At the HSE06+D3 level, LaHCl$_2$ [R3m, No. 160] shows a lowest q = 0 optical phonon frequency ν$_{opt}$ (minus sign if imaginary) of 146.6 cm⁻¹. According to hybrid DFT (HSE06), Ru$_2$CuAl$_3$ [Cmmm, No. 65] has a ΔH$_f$ of -0.8 eV/atom. In the lab, CaO (Fm-3m) shows a band gap of 6.9 eV (rocksalt). According to GW (G₀W₀@PBE), calcia has a computed bandgap of 5.8 eV. At the DFT-PBEsol level, HfAgZn4 [P4/mmm] shows a lowest q = 0 optical phonon frequency ν$_{opt}$ (minus sign if imaginary) of 74.32 cm⁻¹, a phonon-limited in-plane resistivity ρ$_{ab}$ at 300 K of 12.02 micro-ohm cm, a phonon-limited resistivity along the c axis at 300 K of 27.04 micro-ohm cm, a λ$_e$-ph of 0.389 and an electron MFP at 300 K of 8.089 nm. At the HSE12s level, ZrPt$_2$Zn [P4/mmm, No. 123] shows a C$_{13}$ of 148.0 GPa, a C$_{33}$ of 296.1 GPa, a C$_{44}$ of 59.32 GPa, a ν (Hill average) of 0.345, an aggregate compressional wave velocity V$_P$ of 4.422 km s⁻¹ and a S-wave velocity of the polycrystalline material of 2.153 km s⁻¹. In the lab, SrS (Fm-3m) shows an electronic permittivity of 4.36 (rock-salt) and a refractive index of 2.11 (at 590 nm). At the DFT-PBEsol level, rock-salt strontium monosulfide [Fm-3m, No. 225] shows an average ε$_∞$ of 4.848, a mean long-wavelength refractive index of 2.202 and a signed birefringence (n$_ε$ − n$_ω$) of 0.000. According to DFT-PBEsol, Ti$_4$AgAl$_3$ [I4/mmm, No. 139] has an electrical resistivity at 300 K of 27 micro-ohm cm. According to PET-MAD-S 1.6 (machine-learned potential), Nb3Rh [Pm-3n] (+1.5% biaxial strain in the (001) plane, other dimensions held) has a strain energy of 10.54 meV per atom and a mean in-plane normal stress in the tension-positive convention of 6.359 GPa. At the hybrid DFT (HSE06) level, YGaSi$_2$ [P4/mmm, No. 123] (in the YGaAl$_2$ lattice) (remark: doubtful) shows a mean carrier speed at the Fermi energy of 6.426 10⁵ m/s. According to DFT (r2SCAN), Ga$_2$TaBiO$_8$ [Cmmm, No. 65] has a ΔH$_f$ of -2.0 eV/atom. At the DFT (r2SCAN) level, CsRbLi$_2$Mg$_2$O$_4$ [Cm, No. 8] shows an average ε$_∞$ of 3.078 and a mean long-wavelength refractive index of 1.754. According to vdW-DF-cx, Hf$_3$Si$_2$ [P4/mbm, No. 127] has a volume per atom of 18 A^3/atom.